First-principles data

pristine TiN(100), Mo(CO)6 adsorbed on a full inhibitor layer of 1,3-dimethylimidazol-2-ylidene (bound by IMe → C5H7N2* + ½ H2; 3.4 per nm²), 1.78 nm² cell, gas at 10 Pa | transition-state theory on r2SCAN+rVV10 (remark: not checked against measurements; its electronic state is in doubt; the adsorbed precursor is ionized, so this holds only at about one per cell; with estimated vibrations) | log10(θ) at adsorption-desorption equilibrium for the intact molecule, 250 °C, reactions ignored: -5.2
amorphous HfO₂ with 6.7×10¹⁴ OH/cm², tetrakis(dimethylamido)hafnium adsorbed on a full inhibitor layer of (dimethylamino)dimethyl(3,3,3-trifluoropropyl)silane (bound by SiMe2(C2H4CF3)(NMe2) + H* → SiC5H10F3* + C2H7N; 1.7 per nm²), 1.19 nm² cell | HSE06-D3(BJ)//r2SCAN+rVV10 (remark: not checked against measurements; one patch of a glass that a learned potential made) | molecular E_ads, negative for exothermic adsorption: -0.85 eV
dried amorphous SiO2, with strained, exposed Si and 1.4 free OH per nm², reaction O-H* + Ru(tmm)(CO)3 → O-Ru(CO)3(tmm·H)* (Ru(tmm)(CO)3 = tricarbonyl(trimethylenemethane)ruthenium) at a full inhibitor layer of butanethiol (bound by BuSH → C4H9S* + H*; 0.7 per nm²), 1.45 nm² cell, gas at 10 Pa | transition-state theory on optB88-vdW//r2SCAN+rVV10 (remark: not checked against measurements; from a constrained structure, not a true saddle; one patch of a glass that a learned potential made; the product can fall back, so it assumes a further step that takes 1 s; the slab has a lower form; the true top may be higher; with estimated vibrations) | log₁₀ of the net reaction rate per surface site (s⁻¹) at 150 °C, side reactions ignored: -4.2 | log₁₀ of the net reaction rate per surface site (s⁻¹) at 250 °C, side reactions ignored: -4.4 | log₁₀ of the net reaction rate per surface site (s⁻¹) at 350 °C, side reactions ignored: -5.8
clean Cu(111) surface, reaction [C6H6N]* + Ir(MeCp)(chd) → MeCp* + [C6H6N]Ir(chd) (Ir(MeCp)(chd) = (1,3-cyclohexadiene)(methylcyclopentadienyl)iridium) at a full inhibitor layer of aniline (bound by aniline → C6H6N* + ½ H2; 5.4 per nm²), less one molecule per cell,, 1.48 nm² cell | optB88-vdW//r2SCAN+rVV10 (remark: not checked against measurements) | reaction energy with the products still adsorbed, referenced to the separated reactants: 0.75 eV | E(separated products) − E(separated reactants): 2.30 eV
amorphous Al₂O₃ with 7.2×10¹⁴ OH/cm², bis(acetylacetonato)dioxomolybdenum adsorbed on a full inhibitor layer of (dimethylamino)trimethylsilane (bound by SiMe3(NMe2) + H* → SiC3H9* + C2H7N; 2.7 per nm²), less one molecule per cell,, 1.11 nm² cell, gas at 10 Pa | transition-state theory on HSE06-D3(BJ)//r2SCAN+rVV10 (remark: not checked against measurements; crowded by its periodic images; one patch of a glass that a learned potential made; the slab has a lower form; with estimated vibrations) | log10(θ) at adsorption-desorption equilibrium for the intact molecule, 250 °C, reactions ignored: -1.3
bare Ru(0001), tricarbonyl(trimethylenemethane)ruthenium adsorbed on a full inhibitor layer of benzenethiol (bound by PhSH → C6H5S* + ½ H2; 1.9 per nm²), 1.57 nm² cell, gas at 10 Pa | transition-state theory on rev-vdW-DF2//r2SCAN+rVV10 (remark: not checked against measurements; with estimated vibrations) | log10(θ) at adsorption-desorption equilibrium for the intact molecule, 250 °C, reactions ignored: -9.6
dimerized (100) face of Si₀.₅Ge₀.₅ (2×1 reconstruction, every dimer atom singly H-terminated), reaction Ge-H* + Si3H8 → Ge-SiH2(SiH3)* + SiH4, 1.22 nm² cell | HSE06-D3(BJ)//r2SCAN+rVV10 (remark: r2SCAN+rVV10 missed its lab check on barriers; one random arrangement of the alloy) | activation energy from the adsorbed state: 2.00 eV | transition-state energy relative to the separated reactants: 1.31 eV
clean Mo(110) surface, reaction Ru(cymene)(chd) → Ru(cymene)* + chd* (Ru(cymene)(chd) = (1,3-cyclohexadiene)(p-cymene)ruthenium), 1.12 nm² cell, gas at 10 Pa | transition-state theory on rev-vdW-DF2//r2SCAN+rVV10 (remark: this method missed its lab check on sticking probabilities; a higher saddle may lie on the way; crowded by its periodic images; the adsorbed molecule has a nearly broken bond; with estimated vibrations) | base-10 logarithm of the unimolecular rate constant from the adsorbed state in s⁻¹ at 250 °C: -5.6
clean W(110) surface, reaction Ru(tmm)(CO)3 → Ru(tmm)(CO)2* + CO* (Ru(tmm)(CO)3 = tricarbonyl(trimethylenemethane)ruthenium) at a full inhibitor layer of butanal (bound by butanal → C4H7O* + ½ H2; 4.0 per nm²), less one molecule per cell,, 1.48 nm² cell, gas at 10 Pa | transition-state theory on optB88-vdW//r2SCAN+rVV10 (remark: not checked against measurements; from a constrained structure, not a true saddle; the inhibitors move aside, over an unknown barrier; the rate leaves out the wait in a deeper state, so may be far too fast; the top may be a constrained point on the way into the layer; the top may be too high; with estimated vibrations) | log₁₀ of the net reaction rate per surface site (s⁻¹) at 150 °C, side reactions ignored: -7.0 | log₁₀ of the net reaction rate per surface site (s⁻¹) at 250 °C, side reactions ignored: -6.2 | log₁₀ of the net reaction rate per surface site (s⁻¹) at 350 °C, side reactions ignored: -5.7
Cu2O(100) with 5.6 bridging OH per nm² (a model of copper's native oxide), carrying the product of MoCp2H2 → MoH(C5H5)2* + H*, H2 adsorbed, 1.43 nm² cell, gas at 10 Pa | transition-state theory on r2SCAN+rVV10 (remark: not checked against measurements) | log10(θ) at adsorption-desorption equilibrium for the intact molecule, 250 °C, reactions ignored: -7.1
Si(100)-(2×1), with one NH2 and one H on each dimer, and every NH2 on the same side of the row, reaction Si-H* + Ru(tmm)(CO)3 → Si-Ru(CO)3(tmm·H)* (Ru(tmm)(CO)3 = tricarbonyl(trimethylenemethane)ruthenium), 1.18 nm² cell | optB88-vdW//r2SCAN+rVV10 (remark: r2SCAN+rVV10 missed its lab check on barriers; from a constrained structure, not a true saddle) | activation energy from the adsorbed state: 1.75 eV | transition-state energy relative to the separated reactants: 1.12 eV
bare Ge(100), with buckled dimers (p(2×2)) versus amorphous SiO2 with 4.1 OH per nm², initial uptake of Ge2H6 with no inhibitor, precursor at 10 Pa | transition-state theory on r2SCAN+rVV10 (no better than guessing on published processes) (remark: this method missed its lab check on sticking probabilities; first steps on ideal surfaces, not a film's selectivity; one patch of a glass that a learned potential made; the slab has a lower form; this approach missed its lab check on selectivity; uptake on bare Ge is rough) | log10 R_uptake(bare Ge) − log10 R_uptake(SiO₂) at 400 °C: 9.5 | log10 R_uptake(bare Ge) − log10 R_uptake(SiO₂) at 500 °C: 8.2